- bond scission of adsorbed SiI$_{2}$N(CH$_{3}$)$_{2}$ that gives N(CH$_{3}$)$_{2}$* and SiI$_{2}$* on the Si-terminated (110) surface of Mo$_{5}$Si$_{3}$: rev-vdW-DF2 (remark: not checked against measurements) ΔE$_{r}$ (each adsorbed species calculated separately) -0.69 eV
- *H$_{2}$O$_{2}$ → *OOH + *H on CO*-precovered Mo(110), 12.5 CO* nm⁻², 1.12 nm² surface supercell: rev-vdW-DF2 (remark: this method missed its lab check on clean surfaces' barriers; the barrier may be far too high, as the path may not begin at the reactant's lowest pose; only an estimate, as no saddle converged; a reactant or product has no intact minimum) activation barrier relative to the adsorbed reactant 0.62 eV
- 4H-silicon carbide, Ga–C defect pair (Ga$_{Si}$–C$_{i}$), 4H polytype, charge 0, spin 1/2, on the quasi-cubic site of Si, about Cs symmetry, nucleus: C with 3 Si at 1.85 to 1.86 Å and 1 Ga at 1.96 Å, 2.86 Å from the atom with the most spin, mean of 2 alike: r²SCAN on HSE06 geometries (remark: in a test radical the isotropic part was over 25% off the all-electron value) ¹³C isotropic hyperfine parameter a$_{iso}$ 9.03 MHz, b(¹³C) (where A∥ = a + 2b) 1.21 MHz
- wurtzite AlN (space group P63mc), Sc on Al's site next to Zr on Al's site, charge -1, spin 1, about Cs symmetry, nucleus: Sc with 4 N at 2.07 to 2.13 Å, part of the defect, 2.79 Å from the atom with the most spin: HSE06 (remark: transition-metal guests' couplings missed their lab check; the orbital term is left out, and may be large) ⁴⁵Sc isotropic hfc constant 0.11 MHz, axial ⁴⁵Sc HFC parameter b (A$_{∥}$ = A$_{iso}$ + 2b) 7.23 MHz
- monoclinic-phase ZrO$_{2}$($\bar{1}$11) after fluorination, 18.0 F·nm⁻², etch step HCl(g) → Cl (on 1 Zr) + H (on 1 O), with the surface's Zr-F, Zr-F and Zr-F formed, and F-Zr, Zr-F and Zr-F parted (HCl splitting its H-Cl bond, starting over Zr and O), 1.33 nm² supercell: HSE06-D3(BJ)//r²SCAN+rVV10 (remark: not checked against measurements; the surface is metastable, as it has a lower form) initial-state adsorption energy E$_{ad}$ (negative for binding) -0.39 eV, energy of the product state with respect to the non-interacting reactants 0.46 eV
- single-layer MoS$_{2}$, one impact of a neutral 5 eV O atom, incident along the normal, aimed at a point 0.1 Å from the highest Mo atom, on a line that passes 1.77 Å from S at the top and 1.80 Å from S at the top, slab at 0 K, at the moment of the greatest force on the projectile: PBEsol on r²SCAN geometries (remark: not checked against measurements; one trajectory, not a mean) E$_{pot}$ relative to the resting slab plus the isolated projectile 0.97 eV
- reaction Ni(acac)2* + H* → Ni(acac)* + Hacac* on Al/Ni-terminated NiAl(110) precovered with 11.0 H per nm², 1.64 nm² cell, Hacac: acetylacetone (enol), acac: acetylacetonate: harmonic transition-state theory on RPBE//rev-vdW-DF2 (remark: a lower path, on which other bonds change too, may exist; only an estimate, as no saddle converged; may be too fast, as any rise to the separated fragments isn't counted) log10 k$_{fwd}$ (s⁻¹ per site, unit coverages) at 200 °C 3.8, log10 k$_{fwd}$ (s⁻¹ per site, unit coverages) at 300 °C 5.6, log10 k$_{fwd}$ (s⁻¹ per site, unit coverages) at 400 °C 6.9
- single Ru adatom on monolayer MoTe$_{2}$: rev-vdW-DF2 (remark: the same calculation in r2SCAN+rVV10 missed its lab check on barriers; the adatom is metastable, as it's lower once it enters or rearranges the surface) activation energy for adatom hopping along the easiest direction 0.943 eV